At the r2SCAN ΔSCF on HSE06 geometries level, an O atom (bonded to 1 Si at 1.61 Å, 1 Zr at 2.16 Å and 1 Hf at 2.60 Å; 3.0 Å from the defect's centre; 0.3 Å into the amorphous SiO2 from the interface) at an O vacancy with added Cl (charge -1; 0.6 Å into the orthorhombic Hf0.5Zr0.5O2 from the interface) in a stack of layer of (100)-oriented o-Hf0.5Zr0.5O2 with an amorphous SiO2 underlayer (remark: atoms' shifts narrowly missed their lab check; one small model of the interface; the alloy is an ordered stand-in; includes this model's interface dipole) shows a ΔBE O 1s vs. the mean reference line in pristine orthorhombic Hf0.5Zr0.5O2 of 0.22 eV.
According to LAK ΔSCF on r2SCAN geometries, an O atom (of a hydroxyl; neighbours Zn at 1.94 Å (which has 4 O), Zn at 2.03 Å (4 O), In at 2.49 Å (4 O); H at 0.979 Å; 0.98 Å from the defect) at interstitial H (charge -1; as a hydroxyl; nearest metals Zn at 2.3 Å, Zn at 2.4 Å, In at 3.0 Å, Ga at 3.0 Å and In at 3.0 Å) in amorphous InGaZnO4 cooled from the melt at 270 K/ps (remark: a learned potential made the glass; metals trap two of the electrons, and in HSE06 such forms are almost never as stable as charge +1; without the cell's charged background, about 0.2 eV higher per unit of positive charge) has a ΔE_B(O 1s) with respect to the pristine-film O average of 1.64 eV.
According to PBEsol ΔSCF on HSE06 geometries, an O atom (bonded to 2 Si at 1.60 to 1.61 Å with an angle of 150°; 3.1 Å from the defect's centre; 3.6 Å into the amorphous SiO2 from the interface at the Si face (0001) of 4H-SiC) at an O vacancy with added 2 H (charge 0; 1.0 Å into the amorphous SiO2 from the interface at the Si face (0001) of 4H-SiC) in a stack of 4H-SiC/SiO2 heterostructure formed on the polar faces (remark: atoms' shifts narrowly missed their lab check; one small model of the interface) has an O 1s binding energy shift relative to the average inside the defect-free amorphous SiO2 of -0.40 eV, an O 1s initial-state shift with respect to the average binding energy in the interior of the amorphous SiO2 without the defect of -0.23 eV and a core-hole screening part of the oxygen 1s XPS peak shift from the mean position inside the defect-free amorphous SiO2 layer of -0.17 eV.
According to PBEsol ΔSCF on r2SCAN+rVV10 geometries, an O atom (bonded to C and Hf; one of 2 alike) of intact adsorbed Hf(OtBu)4 on Cu(111) (clean surface) (coverage 0.67 × 10¹⁴ cm⁻²) (remark: not checked against measurements) has a core-level O 1s binding-energy shift (relative to O bonded to C and Hf in gaseous Hf(OtBu)4, after adding the adsorbate-free surface's work function) of -0.36 eV.
According to LAK ΔSCF on r2SCAN geometries, an O atom (neighbours Ga at 1.87 Å (which has 4 O), Ga at 1.91 Å (3 O), In at 2.20 Å (6 O); 1.95 Å from the defect) at an O vacancy holding one H (charge -1; as H on metal; the missing O was bonded to 3 Ga; nearest metals Ga at 1.6 Å, Ga at 1.8 Å, Ga at 2.5 Å, Ga at 3.4 Å and Ga at 3.6 Å) in amorphous In-Ga oxide (In:Ga = 1:5) (remark: not checked against measurements; a learned potential made the glass; metals trap two of the electrons, and in HSE06 such forms are almost never as stable as charge +1; without the cell's charged background, about 0.2 eV higher per unit of positive charge) has a ΔE_B(O 1s) with respect to the pristine-film O average of -0.97 eV.
At the PBEsol ΔSCF on r2SCAN geometries level, an O atom (bonded to 2 W at 2.04 to 2.11 Å and 1 Hf at 2.05 Å; 3.6 Å from the defect's centre; 1.6 Å into the monoclinic HfO2(010) from the electrode's outer plane) at H on O's site (1.8 Å into the monoclinic HfO2(010) from the electrode's outer plane) in a stack of W(110)–monoclinic HfO2(010)–W(110) junction with O added at an areal density of 5.6 nm⁻² (remark: atoms' shifts narrowly missed their lab check; one small model of the interface; includes a wider rearrangement of the stack) shows a XPS binding-energy shift of O 1s from the same atom's defect-free value of -1.03 eV, an initial-state term of ΔE_B(O 1s) relative to the same atom in the defect-free model of -0.79 eV and a final-state term of ΔE_B(O 1s) relative to the same atom in the defect-free model of -0.24 eV.
According to r2SCAN ΔSCF, a W–Lu defect pair (WHf–LuHf) in m-HfO2 (charge +1, atom: O with 1 W at 1.86 Å, 1 Hf at 2.19 Å and 1 Lu at 2.35 Å, 1.9 Å from the defect) (remark: such values missed their lab check) has an oxygen 1s core-electron binding energy minus its value at the same site in the defect-free lattice of 0.85 eV, an O 1s core-level shift with respect to the site-averaged pristine bulk value of 0.60 eV, an initial-state component of the oxygen 1s XPS chemical shift, referenced to the same crystallographic site in the defect-free host of 1.27 eV and a final-state term of the O 1s CLS (referenced to the equivalent site in the defect-free bulk) of -0.42 eV.
According to HSE06 ΔSCF on r2SCAN geometries, an O atom (neighbours Zn at 1.92 Å (which has 4 O), Zn at 1.94 Å (4 O), Zn at 1.99 Å (4 O), Zn at 2.03 Å (4 O)) in amorphous Ga-Zn-O with Ga:Zn = 1:5 (pristine structure from quench run 6) (remark: not checked against measurements; a learned potential made the glass) has a ΔE_B(O 1s) with respect to the pristine-film O average of 0.40 eV.